Computed values

With r2SCAN, we obtain for tetragonal TlBa₂SbO₆ [I4/m, #87] a lowest optical phonon frequency at Γ (imaginary shown as negative) of 33.80 cm^-1.